| crystal | symmetry | system | functional | remark | result |
|---|---|---|---|---|---|
| M-phase (P21/c) ZrO$_2$ (111) film with 2 layers of metal ions and vacuum on both sides | - | each surface carrying 4 added H$_2$O per 49 Å² | HSE06 on r2SCAN+rVV10 geometries | not checked against measurements; sensitive to the arrangement of H | magnitude of the vacuum potential step across the slab 0.02 eV; ionization energy shift with respect to the bare film (referenced to the bulk band edge, average of both faces) -0.73 eV |
| tetragonal Pd$_2$YSi$_2$ | I4/mmm | structure optimized with r2SCAN | DFT (PBEsol) | - | mean Fermi velocity v$_F$ 6.61 ×10⁵ m/s |
| amorphous HfO2 with 6.7 OH per nm² | - | reaction O-H* + MoO2Cl2 → O-MoO2Cl* + HCl at a full inhibitor layer of butylphosphonic acid (bound by BuPO3H2 + OH* → PC4H10O3* + H2O; 3.3 per nm²), less one molecule per cell,, 1.19 nm² cell, gas at 10 Pa | transition-state theory on optB88-vdW//r2SCAN+rVV10 | not checked against measurements; one patch of a glass that a learned potential made; with estimated vibrations | lg(r$_{net}$ / s⁻¹) per site, competing pathways excluded, T = 250 °C 1.3; lg(r$_{net}$ / s⁻¹) per site, competing pathways excluded, T = 400 °C 0.7; lg(r$_{net}$ / s⁻¹) per site, competing pathways excluded, T = 550 °C 0.4 |
| gas-phase ion-pair formation e⁻ + SiMe2(OSiMe3)2 → (CH3)3SiOSi(CH3)2OSi(CH2)(CH3)2⁺ (rearranged) + H⁻ + e⁻ | - | parent molecule: octamethyltrisiloxane | B2GP-PLYP-D3(BJ)//ωB97X-D3(BJ) | not checked against measurements | 0 K thermochemical threshold energy 9.54 eV |